crystal	case	theory	remark	log10 of the rate constant of the reaction from the adsorbed state in s⁻¹ (400 °C)
amorphous SiO2 with 4.1 OH per nm²	reaction O-[C3H9Si]* + MoO2Br2 → O-MoO2Br* + [C3H9Si]Br at a full inhibitor layer of (dimethylamino)trimethylsilane (bound by SiMe3(NMe2) + H* → SiC3H9* + C2H7N; 2.8 per nm²), less one molecule per cell,, 1.45 nm² cell, gas at 10 Pa	transition-state theory on HSE06-D3(BJ)//r2SCAN+rVV10	not checked against measurements; one patch of a glass that a learned potential made; the slab has a lower form; with estimated vibrations	0.0